Simulation summary

Within r²SCAN, K₃Ta₂TcO₈F in #123 is found to have a shear modulus of 106 GPa and a Young's modulus of 261 GPa.
Within r²SCAN, Ba₂FeCo₃As₄ (barium iron cobalt arsenide) in #8 is found to have a shear modulus of 39 GPa and a Young's modulus of 96 GPa.